Computed values

| Formula | Space group | Case | Functional | Remark | Ionization energy [eV] |
|---|---|---|---|---|---|
| LaAt3 | - | freestanding sheet | r²SCAN | - | 5.8 |
| Mg5STe4 (100) | I-4m2 | 6.7 Å slab | mBEEF | doubtful: the cells may differ in a second way, such as a distortion that only some of them made, so their differences needn't come from the stated change | 6.0 |
| K2CaBr4 | - | (100)-oriented film, roughly 12 angstroms thick, using the ordered phase's crystallographic axes, outermost bromine atoms replaced by chlorine | HSE06 | - | 6.7 |
| NaAg2AsO4 (100) | I-42m | 12.3 Å slab | GGA-PBEsol | - | 5.7 |
| Rb2K2CdP2 (11-20) | R-3m | 8.7 Å slab | SG4 | - | 2.6 |
| Li2BaSrBi2 (11-20) | P-3m1 | 9.9 Å slab | HSE06 | - | 3.6 |
| K2CdGeSe4 (001) | I-42m | 6.8 Å slab | HSE06 | - | 6.2 |
| ScInCrF6 (100) | C2 | 11.6 Å slab | GGA-PBEsol | - | 4.9 |